1. CaCdV2O7 (#5): HSE06+BSE exciton binding energy (lowest direct state) 1.505 eV, first bright exciton energy EX 3.547 eV, refractive index n at 589 nm with electron-hole interaction 2.105
2. ScVTa2O8 (P2): HSE06+BSE exciton binding energy (lowest direct state) 2.763 eV
3. BTe (Fmm2): HSE06+BSE exciton binding energy (lowest direct state) 0.264 eV, spectral reflectance at 589 nm 28.20 %, RI at 589 nm 3.265
4. MgGeO3 (#11), -3% uniaxial strain parallel to [010]: HSE06+BSE exciton binding energy (lowest direct state) 0.733 eV, first bright exciton energy EX 4.793 eV, refractive index n at 589 nm with electron-hole interaction 1.795; vs measured: unstrained MgGeO3 (phase not stated): refractive index = 1.755 (at 589 nm, middle principal value)
5. LaHAt2 (#160), keeping the LaFAt2 lattice: HSE06+BSE (remark: doubtful) exciton binding energy (lowest direct state) 0.442 eV, refractive index n at 589 nm with electron-hole interaction 2.539
6. ScHfTaO6 (#163): HSE06+BSE exciton binding energy (lowest direct state) 0.609 eV, first bright exciton energy EX 4.798 eV, refractive index n at 589 nm with electron-hole interaction 2.250
7. C3H6N8 (P-1), +1% biaxial strain in the (001) plane: HSE06+BSE exciton binding energy (lowest direct state) 1.169 eV, first bright exciton energy EX 4.171 eV, refractive index n at 589 nm with electron-hole interaction 1.911
8. KSeO4 (P-1), +2.25% uniaxial strain along [100]: HSE06+BSE exciton binding energy (lowest direct state) 3.538 eV, first bright exciton energy EX 4.266 eV
9. corundum-type Mg4Ta2O9, P = 3 GPa: HSE06+BSE exciton binding energy (lowest direct state) 1.037 eV, first bright exciton energy EX 5.138 eV, refractive index n at 589 nm with electron-hole interaction 1.999
10. SeO2 (#26): HSE06+BSE exciton binding energy (lowest direct state) 1.234 eV, first bright exciton energy EX 4.281 eV, refractive index n at 589 nm with electron-hole interaction 2.109; vs measured: SeO2 (P42/mbc): refractive index = 1.76 (at 589 nm)
11. Cs2InCl5 (#123), +0.5% uniaxial strain parallel to [100]: HSE06+BSE exciton binding energy (lowest direct state) 1.365 eV, refractive index n at 589 nm with electron-hole interaction 1.787
12. C6H16B2Cl4N2 (#2), (001) biaxial strain, ε∥ = +4.5%, ε⊥ = 0: HSE06+BSE exciton binding energy (lowest direct state) 1.819 eV, first bright exciton energy EX 5.896 eV, refractive index n at 589 nm with electron-hole interaction 1.666
13. C7H8S (#4), (010) biaxial strain, ε∥ = +3.6%, ε⊥ = 0: HSE06+BSE exciton binding energy (lowest direct state) 1.487 eV, refractive index n at 589 nm with electron-hole interaction 1.827
14. LiLuS2 (#166), (0001) biaxial strain, ε∥ = -4.5%, ε⊥ = 0: HSE06+BSE (remark: doubtful) exciton binding energy (lowest direct state) 0.410 eV, first bright exciton energy EX 3.371 eV, refractive index n at 589 nm with electron-hole interaction 2.759
15. HgCl2 (#62), (100)-plane biaxial strain: +4.5%: G0W0+BSE exciton binding energy (lowest direct state) 1.158 eV, refractive index n at 589 nm with electron-hole interaction 1.869; vs measured: unstrained HgCl2 (orthorhombic, Pnma): refractive index = 1.859 (at 589 nm)
16. CaF2 (#225), uniaxial strain ∥ [111]: +1%, transverse dimensions constant: HSE06+BSE exciton binding energy (lowest direct state) 1.337 eV, first bright exciton energy EX 8.196 eV, refractive index n at 589 nm with electron-hole interaction 1.569; vs measured: unstrained CaF2 (Fm-3m): exciton binding energy = 1 eV (single crystal, from exciton peak to conduction band bottom, spectra accuracy about 0.6 eV, X-ray emission/quantum yield spectra); unstrained CaF2 (fluorite, Fm-3m): refractive index = 1.434 (visible light)